DFT results

Task: estimate the DFT-r2SCAN result for YFe$_{2}$B$_{6}$(121) surface (Immm, #71) (spin-unpolarized).
Answer: electron work function 4.43 eV

Task: estimate the DFT-r2SCAN result for Ca$_{5}$Al$_{9}$ (R$\bar{3}$m, #166).
Answer: incompressibility 53 GPa

Task: estimate the DFT-r2SCAN result for Rh$_{2}$Zn$_{3}$Sn$_{2}$ (P6$_{3}$/mmc, #194).
Answer: E$_{form}$ -0.30 eV/atom

Q: What does a learned potential, on slabs that it relaxed and DFT didn't give for NaMnCrF$_{6}$ (P321, #150)?
A: The average surface energy of the equilibrium crystal shape from slabs relaxed with a machine-learned potential rather than DFT is 0.67 J m-2, the fractional contribution of the dominant facet family to the Wulff surface area, using MLFF-relaxed rather than DFT-relaxed slabs is 47 %, the flatness of the equilibrium crystal shape from slabs relaxed with a machine-learning potential rather than DFT is 1.45, the elongation of the equilibrium crystal shape from slabs relaxed with a machine-learned potential rather than DFT is 1 and the Wulff shape sphericity (MLIP-relaxed slabs, no DFT relaxation) is 0.93.

Q: What does DFT-r2SCAN give for ThRuSi$_{3}$ (I4mm, #107)?
A: The density ρ is 7.83 g/cc, the E$_{hull}$ (compound itself excluded from the hull) is -27 meV atom⁻¹, the cohesive energy of the solid is 5.99 eV/atom and the total DOS at the Fermi energy is 0.32 per eV per atom.

Task: estimate the RPBE result for CuAsTe(100) surface (Pnma, #62).
Answer: E$_{ads}$(H) from RPBE 0.88 eV, OOH adsorption energy using the revised PBE functional of Hammer, Hansen and Nørskov 4.293 eV and E$_{ads}$(H) − E$_{ads}$(OOH) (RPBE) -3.41 eV

Task: estimate the DFT-r2SCAN result for Nb3Al2N (P4132).
Answer: magnetization M 0.00 μB per atom

Q: What does DFT-r2SCAN give for the (101) surface of ZrCoGe (Pnma)?
A: The electron work function is 3.54 eV.

Q: What does DFT-r2SCAN give for Sr3Zn4Ge4 (Immm)?
A: The incompressibility is 57 GPa.

Q: What does DFT-r2SCAN give for Zr$_{6}$CN$_{2}$(103) surface (P4$_{2}$/mnm, #136)?
A: The γ$_{surf}$ is 2.33 J m-2.

Q: What does DFT-r2SCAN give for U$_{2}$Ni$_{2}$Sn (P4/mbm, #127)?
A: The mean atomic volume is 19.7 A^3/atom.

Task: estimate the Boltzmann equation in r2SCAN result for HgZnO$_{2}$ (R$\bar{3}$m, #166) (temperature: 300).
Answer: directionally averaged lattice thermal conductivity κ$_{L}$ at room temperature from the r2SCAN phonon BTE 7.99 W/(m·K), smallest principal value of the lattice thermal conductivity tensor at room temperature from the Boltzmann transport equation with r²SCAN 6.44 W/(m·K), lattice thermal conductivity anisotropy ratio κ$_{max}$/κ$_{min}$ at room temperature (BTE, r2SCAN) 1.72, mean ratio of phonon line width to phonon frequency at room temperature (DFT-BTE, r2SCAN) 3.90 % and ratio of coherence conductivity κ$_{c}$ to total lattice thermal conductivity κ$_{L}$ at room temperature (BTE with the r2SCAN functional) 2.61 %